{"formula": "amorphous HfF4", "case": "ligand transfer F* + SiCl(CH3)3 → Cl* + SiF(CH3)3, which hands Cl to a top Hf atom (originally bonded to 6 F), 1.39 nm² cell", "xc": "r2SCAN+rVV10", "remark": "one site of one small amorphous model", "r(Cl–Hf) for the newly formed bond, product [angstrom]": 2.32}